compound	symmetry	method	mean energy of a set of vacancies [eV]
Ti2Ni3Si	P63/mmc	DFT-r2SCAN	1.95
rhombohedral Nb3Fe3Si2	R-3m	DFT-r2SCAN	2.01
tetragonal V5Ni2Rh	P-4m2	DFT-r2SCAN	2.36
tetragonal Zr4V4Ge3Si	P4mm	DFT-r2SCAN	2.93